Calculated properties

PBE+D3(BJ) run on W₄SeTe₇ [Pm], +4.5% biaxial strain in the (001) plane finished: N(E) within ~0.4 eV of EF = 0.352 states/eV per atom, energy difference ΔE with respect to the unstrained lattice = 47.64 meV per atom, average in-plane stress (σxx + σyy)/2 (tensile > 0) = 6.592 GPa
LDA run on copper thiochromite [Fd-3m], at 1.5 GPa finished: N(E) within ~0.4 eV of EF = 0.502 states/eV per atom, spin polarization around the Fermi energy = 70.23 %, highest spin magnetic moment among all atomic sites = 2.551 μ_B
PBE run on AlTa₃C₂ MAX phase, +1% uniaxial strain along [0001] finished: N(E) within ~0.4 eV of EF = 0.185 states/eV per atom
WC run on Co₃PtPd₂O₆ [C2/m], at 10 GPa finished: N(E) within ~0.4 eV of EF = 0.281 states/eV per atom
WC run on Nb₂ZrHfO₈ [P-4m2] (remark: doubtful) finished: N(E) within ~0.4 eV of EF = 0.513 states/eV per atom
TPSS run on TiRuO4 [P-421m] finished: N(E) within ~0.4 eV of EF = 0.500 states/eV per atom
PBEsol run on ZrNb4VN6 [P3m1], at 4 GPa finished: N(E) within ~0.4 eV of EF = 0.521 states/eV per atom
r²SCAN run on Sn₄Ni₅Co₃V₄ [P-43m] (remark: doubtful: the average over energy may be far from the value at the Fermi level itself, and can even change the other way) finished: N(E) within ~0.4 eV of EF = 0.860 states/eV per atom
PBEsol run on Bi₂Au₃PS₆ [P-3m1], on the lattice of Ag3Bi2PS6 (remark: doubtful) finished: N(E) within ~0.4 eV of EF = 0.267 states/eV per atom
r²SCAN run on hexagonal pentatantalum trisilicide [P6₃/mcm] (remark: doubtful: the average over energy may be far from the value at the Fermi level itself, and can even change the other way) finished: N(E) within ~0.4 eV of EF = 0.576 states/eV per atom
r²SCAN run on Hf2SiN4 [Fd-3m], on the lattice of Ge2SiN4 finished: N(E) within ~0.4 eV of EF = 0.150 states/eV per atom, Hill shear modulus = 167.3 GPa, Hill Young's modulus EH = 455.8 GPa, elastic constant C11 = 759.5 GPa, elastic constant C12 = 446.9 GPa, elastic constant C44 = 175.1 GPa
r²SCAN run on Ti₇HfSi₈ [Cm], -2.4% uniaxial strain along [010], other dimensions held finished: N(E) within ~0.4 eV of EF = 0.353 states/eV per atom, energy difference ΔE with respect to the unstrained lattice = 8.602 meV per atom, applied uniaxial stress (σ > 0 for tension) = -7.254 GPa
r²SCAN run on trizinc diantimonide [P4₂/nmc] finished: N(E) within ~0.4 eV of EF = 0.095 states/eV per atom
PBEsol run on Mo₃Ta₂HfC₆ [Pm], +1.8% shear strain between [001] and [010] finished: N(E) within ~0.4 eV of EF = 0.399 states/eV per atom, energy difference ΔE with respect to the unstrained lattice = 2.185 meV per atom, shear stress = 3.546 GPa
PW91 run on InV₄C₃ [P6₃/mmc] finished: N(E) within ~0.4 eV of EF = 0.464 states/eV per atom
r²SCAN run on VTi₃Si₈ [Amm2], -1.6% biaxial strain in the (001) plane finished: N(E) within ~0.4 eV of EF = 0.330 states/eV per atom, energy difference ΔE with respect to the unstrained lattice = 8.733 meV per atom, average in-plane stress (σxx + σyy)/2 (tensile > 0) = -6.471 GPa